Q: What does PBEsol+D3(BJ) give for Na2CdCl4 in #12?
A: The V/N is 22 A^3/atom.

Q: What does DFT-PBEsol give for MgPtNiIn in #216 (+2% strain applied along the [111] axis)?
A: The V/N is 16 A^3/atom.

Task: estimate the SevenNet-l3i5 (machine-learned potential) result for Np in #129 (ε_biax = +2.4% in the (001) plane).
Answer: lowest zone-centre optic mode frequency (negative when imaginary) 36.26 1/cm

Q: What does DFT-r2SCAN give for Ge8Bi2AsP3 in Pm?
A: The calculated density is 6.645 g/cm³, the average nearest-neighbor distance ⟨dNN⟩ is 2.624 angstrom, the a is 6.584 angstrom, the lattice parameter b is 3.806 angstrom, the unit-cell parameter c is 11.84 angstrom and the β (conventional cell) is 100.6 deg.

Task: estimate the DFT-PBEsol result for MgNbOsAl in F-43m.
Answer: calculated VBM–CBM gap 0.3 eV

Q: What does DFT-r2SCAN give for InMoIr2 in #123 (same cell size and shape as MgMoIr2)?
A: The density of states within about 0.2 eV of the Fermi energy is 0.431 states/eV per atom and the mean Fermi velocity ⟨vF⟩ is 6.643 10⁵ m/s.

Task: estimate the MACE-MPA-0 (machine-learned potential) result for MoRuCo in #38.
Answer: V/N 13 A^3/atom

Q: What does SevenNet-0 (machine-learned potential) give for RuCu3Al6 in #156?
A: The lowest zone-centre optic mode frequency (negative when imaginary) is 58.38 1/cm.

Q: What does r²SCAN+D3(BJ) give for C8O4Te2 in #29?
A: The E_form is 0.0 eV per atom.

Q: What does revTPSS give for IrPTe in #14?
A: The E_form is -0.5 eV per atom.

Q: What does DFT-r2SCAN give for CoAu3In3Sn in #25 (alternating spin-up and spin-down (010) planes)?
A: The density of states within about 0.4 eV of the Fermi energy is 0.417 states/eV per atom and the maximum local spin moment is 1.446 μB.

Task: estimate the DFT (LDA) result for CrCo2Ge in #123 (ε_biax = +1.6% in the (110) plane).
Answer: calculated VBM–CBM gap 0.0 eV

Task: estimate the HISS result for Co3Ga in #63 (moments aligned ferromagnetically).
Answer: magnetic moment 1.1 μB/atom

Q: What does DFT-HSE06 give for HfTi2V2N5 in #160?
A: The calculated VBM–CBM gap is 0.0 eV.

Q: What does DFT-PBEsol give for Hf2MnRh in #123?
A: The density of states within about 0.2 eV of the Fermi energy is 0.297 states/eV per atom, the shear modulus (VRH average) is 79.59 GPa, the Young's modulus (Voigt–Reuss–Hill average) is 210.0 GPa, the second-order elastic constant C11 is 331.3 GPa, the second-order elastic constant C12 is 122.0 GPa and the second-order elastic constant C13 is 124.2 GPa.

Q: What does DFT-HSE06 give for Al5PAs3Sb in C222 (C2 order with 40% unlike pairs)?
A: The V/N is 24 A^3/atom.

Q: What does SevenNet-l3i5 (machine-learned potential) give for Fe3CoPd4 in #123?
A: The shear modulus (VRH average) is 77.12 GPa, the Young's modulus (Voigt–Reuss–Hill average) is 204.1 GPa, the second-order elastic constant C11 is 315.5 GPa, the second-order elastic constant C12 is 78.56 GPa, the second-order elastic constant C13 is 158.9 GPa and the second-order elastic constant C33 is 335.6 GPa.

Task: estimate the DFT-PBEsol result for SnMg2F6 in #189 (uniaxial strain ∥ [0001]: +1%, transverse dimensions constant).
Answer: lowest zone-centre optic mode frequency (negative when imaginary) 63.20 1/cm, average high-frequency dielectric constant 2.575, long-wavelength index of refraction (isotropic average) 1.605 and birefringence (ne − no) 0.028

Task: estimate the r²SCAN+D3(BJ) result for Li3GaN2 in Ia-3 (-1% biaxial strain in the (110) plane).
Answer: average high-frequency dielectric constant 4.714 and long-wavelength index of refraction (isotropic average) 2.171

Task: estimate the r²SCAN+D3(BJ) result for Ta2Sn3Te10 in #164.
Answer: E_form -0.2 eV per atom

Task: estimate the DFT-PBEsol result for NiCu in #156 (at a pressure of 4 GPa).
Answer: magnetic moment 0.2 μB/atom

Q: What does PBEsol+DMFT give for K2NiH4 in #139 (shear strain of +2.25% between the [001] and [100] directions)?
A: The largest screened d-shell local moment in the paramagnetic phase is 0.000 μB and the instantaneous d-shell moment (maximum over sites) is 0.864 μB.

Task: estimate the r²SCAN+rVV10 result for InB2N3 in #176.
Answer: calculated density 4.506 g/cm³, average nearest-neighbor distance ⟨dNN⟩ 1.560 angstrom, a 4.880 angstrom, unit-cell parameter c 6.378 angstrom and average distance from the In site to its 3 nearest neighbors 2.029 angstrom

Q: What does SevenNet-l3i5 (machine-learned potential) give for Ba4HgPb2 in #166?
A: The shear modulus (VRH average) is 9.28 GPa, the Young's modulus (Voigt–Reuss–Hill average) is 24.40 GPa, the second-order elastic constant C11 is 34.72 GPa, the second-order elastic constant C12 is 16.84 GPa, the second-order elastic constant C13 is 14.64 GPa and the second-order elastic constant C33 is 36.25 GPa.

Task: estimate the DFT-r2SCAN result for Li2BaNb2O7 in I4/mmm (on the lattice of Li2SrNb2O7).
Answer: average nearest-neighbor distance ⟨dNN⟩ 2.032 angstrom and average distance from the Ba site to its 12 nearest neighbors 2.818 angstrom

Task: estimate the SevenNet-l3i5 (machine-learned potential) result for Sc2CoCrO6 in #148.
Answer: lowest zone-centre optic mode frequency (negative when imaginary) 181.5 1/cm

Task: estimate the PET-OMAD-S (machine-learned potential) result for Al4NPAs2 in #156.
Answer: incompressibility 87 GPa

Task: estimate the DFT-PBEsol result for CrIr7 in #225 (ε_biax = +1.5% in the (111) plane).
Answer: V/N 14 A^3/atom

Task: estimate the DFT-PBEsol result for hexagonal VSi2 (+2% strain applied along the [0001] axis).
Answer: density of states within about 0.2 eV of the Fermi energy 0.621 states/eV per atom, energy relative to the unstrained structure 6.672 meV atom⁻¹ and tension-positive uniaxial stress 8.158 GPa

Task: estimate the DFT-r2SCAN result for Ti4Co2AgIn4 in P2/m (+2.4% biaxial strain in the (001) plane, other dimensions held).
Answer: energy relative to the unstrained structure 13.44 meV atom⁻¹ and mean in-plane stress (negative in compression) 4.949 GPa

Measurements on unstrained CuAlS2 (chalcopyrite, I-42d) find a band gap of 3.5 eV (298 K).
Task: estimate the DFT-HSE06 result for chalcopyrite CuAlS2 in #122 (ε_biax = -2% in the (110) plane).
Answer: calculated minimum direct energy gap 3.001 eV and median of the energy distribution of optical transitions 7.902 eV

Task: estimate the vdW-DF3-opt2 result for ZrCo2Sb2 in #164 (at a pressure of 1.5 GPa).
Answer: density of states within about 0.2 eV of the Fermi energy 0.785 states/eV per atom